[r2SCAN+rVV10//rev-vdW-DF2] an adlayer of hfac on Al/Cu-terminated θ-CuAl2(101), 1.88 nm² cell, hfac: hexafluoroacetylacetonate (remark: not checked against measurements; at best metastable in rev-vdW-DF2): ΔEf per adsorbate at θ = 3.2 nm⁻² (ref. H2O(g), CH4(g), HF(g), H2(g)) = 8.75 eV